Simulation summary

formula & symmetry & measured & functional & remark & result \\
\hline
SrTiNi2Sb2 & R3m & - & MACE-MPA-0 (machine-learned potential) & - & polycrystalline shear modulus in the Voigt-Reuss-Hill approximation 36.77 GPa; isotropic Young's modulus in the Voigt–Reuss–Hill (VRH) scheme 93.55 GPa; C11 134.7 GPa; C12 53.31 GPa; C13 41.05 GPa; C33 90.86 GPa \\
MnNi3Al4 & P4/mmm, No. 123 & - & MACE-MPA-0 (machine-learned potential) & - & polycrystalline shear modulus in the Voigt-Reuss-Hill approximation 65.42 GPa; isotropic Young's modulus in the Voigt–Reuss–Hill (VRH) scheme 170.1 GPa; C11 210.2 GPa; C12 114.6 GPa; C13 126.5 GPa; C33 146.4 GPa \\
YSc2InN4 & R-3m, No. 166 & - & PBEsol & - & polycrystalline shear modulus in the Voigt-Reuss-Hill approximation 120.1 GPa; isotropic Young's modulus in the Voigt–Reuss–Hill (VRH) scheme 298.1 GPa; C11 371.8 GPa; C12 109.1 GPa \\
cadmium telluride & - & shear modulus 14.2 GPa, Young's modulus 37 GPa (zincblende), C11 53.3 GPa (zinc blende), C12 36.8 GPa (cubic, single crystal), C44 20.4 GPa (cubic), Poisson's ratio 0.41 (zincblende) & PBE & - & polycrystalline shear modulus in the Voigt-Reuss-Hill approximation 13.79 GPa; isotropic Young's modulus in the Voigt–Reuss–Hill (VRH) scheme 36.68 GPa; C11 47.15 GPa; C12 30.23 GPa; C44 19.14 GPa; isotropic Poisson ratio (VRH) 0.330 \\
SnSiGeO6 & P1, No. 1 & - & PBEsol & - & polycrystalline shear modulus in the Voigt-Reuss-Hill approximation 17.61 GPa; isotropic Young's modulus in the Voigt–Reuss–Hill (VRH) scheme 44.03 GPa; highest Γ-point phonon frequency of the simulation cell 986.0 1/cm; mixing energy relative to SnGe2O6 and SnSi2O6 in the C2 structure 4.505 meV per atom; isotropic Poisson ratio (VRH) 0.250; polycrystalline longitudinal sound velocity 3.615 km/s \\
ordered Hf0.2Zr0.8 & P-6m2, No. 187 & - & PET-OMat-S (machine-learned potential) & - & polycrystalline shear modulus in the Voigt-Reuss-Hill approximation 35.45 GPa; isotropic Young's modulus in the Voigt–Reuss–Hill (VRH) scheme 94.26 GPa; C11 137.9 GPa; C12 69.86 GPa; C13 62.02 GPa; C33 167.0 GPa \\
Ta2W2GeSi7 & Cm, No. 8 & - & MACE-MPA-0 (machine-learned potential) & - & polycrystalline shear modulus in the Voigt-Reuss-Hill approximation 153.9 GPa; isotropic Young's modulus in the Voigt–Reuss–Hill (VRH) scheme 380.0 GPa; isotropic Poisson ratio (VRH) 0.234 \\
K3NaAg8S6 & Cm, No. 8 & - & PET-OMAD-S (machine-learned potential) & - & polycrystalline shear modulus in the Voigt-Reuss-Hill approximation 9.53 GPa; isotropic Young's modulus in the Voigt–Reuss–Hill (VRH) scheme 26.22 GPa; highest Γ-point phonon frequency of the simulation cell 274.4 1/cm; mixing energy relative to K2Ag4S3 and Na2Ag4S3 in the C2/m structure 6.275 meV per atom; isotropic Poisson ratio (VRH) 0.376; polycrystalline longitudinal sound velocity 3.064 km/s \\
LuBiV2O8 & I-4, No. 82 & - & PET-OMat-S (machine-learned potential) & - & polycrystalline shear modulus in the Voigt-Reuss-Hill approximation 52.21 GPa; isotropic Young's modulus in the Voigt–Reuss–Hill (VRH) scheme 139.1 GPa; highest Γ-point phonon frequency of the simulation cell 794.6 1/cm; mixing energy relative to LuVO4 and BiVO4 in the I41/a structure 8.767 meV per atom; isotropic Poisson ratio (VRH) 0.332; polycrystalline longitudinal sound velocity 5.497 km/s \\
ordered Ta0.5Nb0.5N & Imm2, No. 44 & - & PET-OMat-S (machine-learned potential) & - & polycrystalline shear modulus in the Voigt-Reuss-Hill approximation 220.5 GPa; isotropic Young's modulus in the Voigt–Reuss–Hill (VRH) scheme 541.9 GPa \\
In2GaAlAsP3 & Cm, No. 8 & - & PET-OMAD-S (machine-learned potential) & - & polycrystalline shear modulus in the Voigt-Reuss-Hill approximation 33.31 GPa; isotropic Young's modulus in the Voigt–Reuss–Hill (VRH) scheme 86.02 GPa; mixing energy relative to In2GaAlAs4 and In2GaAlP4 in the Cm structure 1.568 meV per atom; isotropic Poisson ratio (VRH) 0.291; empirical Vickers hardness estimate 5.030 GPa; polycrystalline longitudinal sound velocity 5.072 km/s \\
Cd2Ni5Zn5 & P-3m1, No. 164 & - & MACE-MPA-0 (machine-learned potential) & - & polycrystalline shear modulus in the Voigt-Reuss-Hill approximation 42.34 GPa; isotropic Young's modulus in the Voigt–Reuss–Hill (VRH) scheme 111.1 GPa; C11 158.4 GPa; C12 75.99 GPa; C13 62.29 GPa; C33 169.2 GPa \\
TaNb5N6 & R32, No. 155 & - & MACE-MPA-0 (machine-learned potential) & - & polycrystalline shear modulus in the Voigt-Reuss-Hill approximation 176.0 GPa; isotropic Young's modulus in the Voigt–Reuss–Hill (VRH) scheme 461.4 GPa; C11 658.9 GPa; C12 277.2 GPa; C13 248.0 GPa; C33 796.3 GPa \\
ordered Si0.375Ge0.625 & P-43m, No. 215 & - & r2SCAN & - & polycrystalline shear modulus in the Voigt-Reuss-Hill approximation 60.69 GPa; isotropic Young's modulus in the Voigt–Reuss–Hill (VRH) scheme 145.8 GPa; alloy formation energy referenced to the Fd-3m phases of silicon and germanium 18.35 meV per atom; isotropic Poisson ratio (VRH) 0.201; empirical Vickers hardness estimate 9.164 GPa; polycrystalline longitudinal sound velocity 6.174 km/s \\
CuAlTe2 & P3m1 & - & PBEsol & doubtful & polycrystalline shear modulus in the Voigt-Reuss-Hill approximation 15.09 GPa; isotropic Young's modulus in the Voigt–Reuss–Hill (VRH) scheme 41.44 GPa; C11 74.83 GPa; C12 56.55 GPa; C13 30.11 GPa; C33 108.3 GPa \\
RuCo4 & C2/m & - & PET-OMat-S (machine-learned potential) & - & polycrystalline shear modulus in the Voigt-Reuss-Hill approximation 95.99 GPa; isotropic Young's modulus in the Voigt–Reuss–Hill (VRH) scheme 240.3 GPa; isotropic Poisson ratio (VRH) 0.252; polycrystalline longitudinal sound velocity 5.455 km/s; shear sound speed (polycrystalline) 3.143 km/s; Debye characteristic temperature from elastic data 460.2 K \\
Pt10AuAlAs2 & Pmmm & - & PET-MAD-S 1.6 (machine-learned potential) & - & polycrystalline shear modulus in the Voigt-Reuss-Hill approximation 56.20 GPa; isotropic Young's modulus in the Voigt–Reuss–Hill (VRH) scheme 153.4 GPa; highest Γ-point phonon frequency of the simulation cell 229.5 1/cm \\
BiSbSe2Te & R3m, No. 160 & - & PET-OMat-S+D3(BJ) (machine-learned potential) & - & polycrystalline shear modulus in the Voigt-Reuss-Hill approximation 16.68 GPa; isotropic Young's modulus in the Voigt–Reuss–Hill (VRH) scheme 42.44 GPa; C11 65.16 GPa; C12 20.27 GPa; C13 22.57 GPa; C33 32.75 GPa \\
rhombohedral Bi2Se3 & R-3m & Bi2Se3 (R-3m): Young's modulus 110.2 GPa (Se-deficient, Bi-rich, c-axis-oriented film on InP(111), nanoindentation) & PET-MAD-S 1.6+D3(BJ) (machine-learned potential) & - & polycrystalline shear modulus in the Voigt-Reuss-Hill approximation 19.17 GPa; isotropic Young's modulus in the Voigt–Reuss–Hill (VRH) scheme 48.43 GPa; C11 71.48 GPa; C12 21.10 GPa; C13 21.69 GPa; C33 43.16 GPa \\
Ge2TiSiN4O2 & P1, No. 1 & - & SevenNet-l3i5 (machine-learned potential) & - & polycrystalline shear modulus in the Voigt-Reuss-Hill approximation 50.04 GPa; isotropic Young's modulus in the Voigt–Reuss–Hill (VRH) scheme 125.9 GPa; isotropic Poisson ratio (VRH) 0.258 \\
MgZnSnGeO6 & R3, No. 146 & - & rigid-ion Morse (force field) & - & polycrystalline shear modulus in the Voigt-Reuss-Hill approximation 73.64 GPa; isotropic Young's modulus in the Voigt–Reuss–Hill (VRH) scheme 191.7 GPa; C11 329.6 GPa; C12 129.1 GPa; C13 78.79 GPa; C33 246.6 GPa \\
Ga2Al2As3Sb & R3m, No. 160 & - & PBE & - & polycrystalline shear modulus in the Voigt-Reuss-Hill approximation 29.21 GPa; isotropic Young's modulus in the Voigt–Reuss–Hill (VRH) scheme 74.94 GPa; C11 96.04 GPa; C12 46.24 GPa; C13 28.18 GPa; C33 120.7 GPa \\
lithium zinc phosphide & F-43m, No. 216 & - & PET-OMAD-S (machine-learned potential) & - & polycrystalline shear modulus in the Voigt-Reuss-Hill approximation 54.09 GPa; isotropic Young's modulus in the Voigt–Reuss–Hill (VRH) scheme 128.3 GPa; C11 130.6 GPa; C12 36.97 GPa; C44 59.57 GPa; isotropic Poisson ratio (VRH) 0.186 \\
Pt3Ni5Si4 & P3m1, No. 156 & - & SevenNet-0 (machine-learned potential) & - & polycrystalline shear modulus in the Voigt-Reuss-Hill approximation 18.64 GPa; isotropic Young's modulus in the Voigt–Reuss–Hill (VRH) scheme 53.38 GPa; C11 235.1 GPa; C12 217.6 GPa; C13 120.3 GPa; C33 100.9 GPa \\
cadmium oxide & Fm-3m, No. 225 & - & MACE-MPA-0 (machine-learned potential) & - & polycrystalline shear modulus in the Voigt-Reuss-Hill approximation 42.13 GPa; isotropic Young's modulus in the Voigt–Reuss–Hill (VRH) scheme 113.4 GPa; C11 179.0 GPa; C12 94.86 GPa; C44 42.18 GPa; isotropic Poisson ratio (VRH) 0.346 \\
In3Al3S2Se4 & Cm, No. 8 & - & SevenNet-l3i5+D3(BJ) (machine-learned potential) & - & polycrystalline shear modulus in the Voigt-Reuss-Hill approximation 10.86 GPa; isotropic Young's modulus in the Voigt–Reuss–Hill (VRH) scheme 28.33 GPa; highest Γ-point phonon frequency of the simulation cell 393.3 1/cm \\
Ta6C2N & P312, No. 149 & - & MACE-MPA-0 (machine-learned potential) & - & polycrystalline shear modulus in the Voigt-Reuss-Hill approximation 109.6 GPa; isotropic Young's modulus in the Voigt–Reuss–Hill (VRH) scheme 291.3 GPa; highest Γ-point phonon frequency of the simulation cell 613.5 1/cm; mixing energy relative to Ta2N and Ta2C in the P-31m structure 9.024 meV per atom \\
Lu2VAsO8 & I-4m2, No. 119 & - & PET-OMat-S (machine-learned potential) & - & polycrystalline shear modulus in the Voigt-Reuss-Hill approximation 57.70 GPa; isotropic Young's modulus in the Voigt–Reuss–Hill (VRH) scheme 151.7 GPa; highest Γ-point phonon frequency of the simulation cell 878.4 1/cm; mixing energy relative to LuAsO4 and LuVO4 in the I41/amd structure -0.436 meV per atom; isotropic Poisson ratio (VRH) 0.315; polycrystalline longitudinal sound velocity 5.753 km/s \\
Li3Al2GaO6 & C2/m, No. 12 & - & MACE-MPA-0 (machine-learned potential) & - & polycrystalline shear modulus in the Voigt-Reuss-Hill approximation 95.94 GPa; isotropic Young's modulus in the Voigt–Reuss–Hill (VRH) scheme 237.4 GPa; highest Γ-point phonon frequency of the simulation cell 643.6 1/cm; mixing energy relative to LiGaO2 and LiAlO2 in the R-3m structure 3.078 meV per atom; isotropic Poisson ratio (VRH) 0.237; polycrystalline longitudinal sound velocity 8.473 km/s \\
HfWN2 & P-3m1, No. 164 & - & SevenNet-0 (machine-learned potential) & - & polycrystalline shear modulus in the Voigt-Reuss-Hill approximation 109.1 GPa; isotropic Young's modulus in the Voigt–Reuss–Hill (VRH) scheme 300.7 GPa; C11 553.5 GPa; C12 342.9 GPa; C13 290.5 GPa; C33 759.0 GPa \\
diamond cubic Si & Fd-3m & shear modulus 66.6 GPa (isotropic aggregate from single-crystal elastic data), Young's modulus 161 GPa (polycrystal, approximate value), C11 165.8 GPa (diamond cubic, single crystal, 298 K, p-type, 410 ohm cm), C12 63.5 GPa (single crystal, fitted to measured unstressed surface wave velocities, acoustic microscopy SAW velocities), C44 79.6 GPa (single crystal, 298 K, adiabatic), Poisson's ratio 0.223 & LDA & - & polycrystalline shear modulus in the Voigt-Reuss-Hill approximation 65.77 GPa; isotropic Young's modulus in the Voigt–Reuss–Hill (VRH) scheme 160.9 GPa; C11 163.9 GPa; C12 63.17 GPa; C44 78.66 GPa; isotropic Poisson ratio (VRH) 0.223 \\
CaSn3S4 & Pm-3m, No. 221 & - & PBE & - & polycrystalline shear modulus in the Voigt-Reuss-Hill approximation 30.93 GPa; isotropic Young's modulus in the Voigt–Reuss–Hill (VRH) scheme 78.38 GPa; C11 130.8 GPa; C12 18.71 GPa; C44 20.32 GPa \\